Cu₂NiO₄ (Fddd, No. 70) by HSE -> density of states within about 0.4 eV of the Fermi energy 0.169 states/eV per atom, spin polarization near E_F -99.61 %, largest on-site spin moment 2.007 Bohr magnetons
GaNi₆Ta (P6̄m2, No. 187), neutral O at an interstitial site (Oᵢ), 24-atom host supercell by HSE -> density of states within about 0.4 eV of the Fermi energy 0.303 states/eV per atom